Co2Ni4Si3 [Pnma] by r2SCAN → largest atom-resolved magnetic moment 1.17 Bohr magnetons, magnetic polarization J 0.00 T, absolute DOS spin polarization at EF 0.00 %, E(lowest non-FM order) − E(FM) -14 meV per magnetic atom
Sc6MnNi [Amm2] by r2SCAN → largest atom-resolved magnetic moment 3.94 Bohr magnetons, E(lowest non-FM order) − E(FM) -65 meV per magnetic atom
alpha-manganese monotelluride by r2SCAN → largest atom-resolved magnetic moment 4.38 Bohr magnetons, magnetic polarization J 0.00 T, E(lowest non-FM order) − E(FM) -151 meV per magnetic atom; vs observed: ordered moment 5 μB (NiAs type, for Mn)
La3Hf4N3 [P1] by r2SCAN (remark: the magnetic order is undecided) → largest atom-resolved magnetic moment 0.16 Bohr magnetons, magnetic polarization J 0.00 T, absolute DOS spin polarization at EF 0.00 %